First-principles data

Q: What does DFT-LDA give for trigonal AlAsIn3P3 (space group #156) ([0001] axis strained uniaxially by -0.75%)?
A: The direction-averaged hole mass m_h (harmonic mean) is 0.131 m_0.

Task: estimate the SCAN result for orthorhombic CNZr2 (space group #69) (remark: doubtful: it includes the strain energy of another functional's geometry).
Answer: energy relative to the ordered Pmmn structure -0.344 meV per atom

Task: estimate the DFT-LDA result for tetragonal BaO4VZn (space group #107).
Answer: V/N 13.4 Å³/atom

Q: What does DFT (PBEsol) give for cubic Cu2Nb (space group #227)?
A: The crystal density is 9.139 g/cc, the average nearest-neighbor distance is 2.557 Å, the cell parameter a is 6.838 Å and the average distance from the Cu site to its 6 nearest neighbors is 2.418 Å.

Q: What does DFT-LDA give for orthorhombic FNSn2 (space group #31) ([100] axis strained uniaxially by -2%)?
A: The E_strain is 1.795 meV per atom and the uniaxial stress (tension positive) is -1.675 GPa.

Task: estimate the PET-OMat-S (machine-learned potential) result for tetragonal CrMoO6Sr2 (space group #123) ((001) biaxial strain, ε_∥ = +2%, ε_⊥ = 0) (remark: not the ground state).
Answer: E_strain 10.66 meV per atom and mean in-plane stress σ_∥ (positive = tensile) 6.448 GPa

Task: estimate the SevenNet-0 (machine-learned potential) result for cubic AsSc (space group #225) (keeping the YAs lattice).
Answer: longitudinal sound speed in the polycrystalline material 3.548 km s⁻¹, aggregate shear-wave velocity V_S 1.952 km s⁻¹ and Debye temperature from elastic constants 221.7 K

Q: What does DFT (PBE) give for calcite-type AlBO3?
A: The electron effective mass is 0.85 m_0.

Task: estimate the PBE0@PBE result for trigonal GaIn2N3 (space group #164) (keeping the AlIn2N3 lattice).
Answer: calculated min. direct gap 2.242 eV

Task: estimate the DFT (PBEsol) result for rock-salt ClCs (uniaxially strained by +1% along [111], zero transverse strain).
Answer: static dielectric constant κ 6.2
Experimentally, unstrained ClCs (Pm-3m) has a static permittivity of 7.2 (infrared reflectivity oscillator fit).

Task: estimate the SCAN result for monoclinic Ge2PdPt3Si2 (space group #6) (keeping the Pt3NiGe2Si2 lattice).
Answer: DOS within ~0.2 eV of E_F 0.222 states/eV per atom

Q: What does DFT (PBEsol) give for rhombohedral C2SiTi (space group #160)?
A: The direction-averaged hole mass m_h (harmonic mean) is 1.374 m_0, the polycrystalline shear modulus in the Voigt-Reuss-Hill approximation is 64.37 GPa, the Young's modulus E in the Hill approximation is 173.4 GPa, the C11 is 348.7 GPa and the C12 is 112.9 GPa.

Task: estimate the GLLB-SC result for BaCaTi2O6 (space group P4/mmm) (remark: doubtful).
Answer: direction-averaged hole mass m_h (harmonic mean) 1.365 m_0

Q: What does MACE-MPA-0 (machine-learned potential) give for ZrMoN2 (space group R-3m) (remark: without LO-TO splitting)?
A: The top zone-centre optical mode is 430 cm-1.

Q: What does CHGNet 0.3.0 (machine-learned potential) give for cubic AlNi4Ti (space group #216) ((001) biaxial strain, ε_∥ = -2.4%, ε_⊥ = 0)?
A: The E_strain is 20.78 meV per atom and the mean in-plane stress σ_∥ (positive = tensile) is -12.44 GPa.

Task: estimate the DFT (PBE) result for trigonal CoCuNi (space group #156) (uniaxially strained by -3% along [1-100], zero transverse strain).
Answer: net spin moment 0.71 μB per atom